Formula & Space group & System & Method & Result \\
\hline
SnAg2RaSe4 & I222, No. 23 & (001) facet, 8.5 Å film & BEEF-vdW & computed band gap 1.12 eV \\
Ir13AuRh2 & C2 & far pair & GGA-PBEsol & density of states within about 0.4 eV of the Fermi level 0.981 states/eV per atom \\